Calculated properties

r²SCAN+D3(BJ) run on fluorite-type SiO2 (remark: doubtful: it includes the strain energy of another functional's geometry) finished: energy relative to the Pa-3 structure = 804.4 meV/atom
r²SCAN+rVV10 run on orthorhombic CO2 (Pbcn) (remark: doubtful: it includes the strain energy of another functional's geometry) finished: energy relative to the Pa-3 structure = 14.93 meV/atom
MACE-MPA-0 (machine-learned potential) run on hcp Ga (P63/mmc) finished: energy relative to the Pa-3 structure = -11.46 meV/atom
rVV10 run on orthorhombic CTe2 (Pbcn) finished: energy relative to the Pa-3 structure = -2.75 meV/atom